{"formula": "TaCl5 adsorbed on α-cristobalite SiO2(101) with 2.4 OSiMe3 and 2.4 OH per nm²", "case": "coverage 0.61 per nm², intact", "xc": "r2SCAN+rVV10", "remark": "distant slab atoms move, so it may depend on the cell's size; one of several forms of this termination", "slab deformation energy [eV]": 0.70, "adsorbate distortion energy [eV]": 0.38, "adsorbate-surface interaction energy relative to the deformed fragments [eV]": -1.98, "nonlocal correlation contribution to the adsorption energy (dispersion) [eV]": -0.78, "ΔZPE_ads [eV]": 0.03, "highest adsorbate harmonic frequency [1/cm]": 399}
{"formula": "low-density a-InGaZnO4 (ρ = 4.75 g/cm³)", "case": "Ga atom (bonded to 4 O; 3.46 Å from the defect) at an O vacancy (charge +2; the missing O was bonded to 1 In, 1 Ga and 1 Zn; nearest metals Zn at 1.9 Å, In at 2.2 Å, Ga at 2.5 Å, Ga at 3.2 Å and Ga at 3.3 Å)", "xc": "r²SCAN", "remark": "such values missed their lab check; a learned potential made the glass", "⁷¹Ga QCC (C_Q) [MHz]": 22.3, "η (EFG)": 0.55}
{"formula": "CHCHC adsorbed on Ru(0001) with an O precoverage of 11.8 nm⁻²", "case": "1.02 nm² surface supercell", "xc": "rev-vdW-DF2", "remark": "the layer rearranges into a higher form than its reference, and a lower one may exist", "shortest C-Ru distance (adsorbate C, surface Ru) [Å]": 1.98, "internal C-C bond length of the adsorbate [Å]": 1.42, "d_C–H of the adsorbed species [Å]": 1.10}